{"compound": "monoclinic GeSc2Te4", "space_group": "No. 12", "method": "revPBE0", "computed direct band gap [eV]": 1.794}
{"compound": "monoclinic Ag2Al2Se3Te", "space_group": "No. 5", "method": "HSE06", "computed direct band gap [eV]": 2.174}
{"compound": "YSc2InN4", "space_group": "I-4m2", "system": "-2.4% biaxial strain in the (001) plane, other dimensions held", "method": "r2SCAN", "computed direct band gap [eV]": 1.115}
{"compound": "cubic trititanium tetranitride (Ti3N4)", "space_group": "No. 220", "system": "lattice parameters set to Zr3N4 values", "method": "HSE06", "computed direct band gap [eV]": 1.181}